When orthorhombic ZrCu2Zn10 (Fmmm) is calculated with DFT-r2SCAN, the Bader volume averaged over Zr sites is 16.0 Å3, the Bader volume averaged over Cu sites is 12.9 Å3 and the Bader volume averaged over Zn sites is 14.2 Å3.